Simulation summary

| formula | space group | functional | remark | spin-summed Fermi surface area [Å⁻²] | average Fermi velocity [×10⁵ m/s] | density of states at the Fermi level [states/(eV atom)] |
|---|---|---|---|---|---|---|
| Ca2Pt2Cd | Immm | RPBE | not checked against measurements | 20.2 | 7.38 | 0.428 |
| Nb3B4 | Immm | PBEsol | not checked against measurements | 29.8 | 7.09 | 0.287 |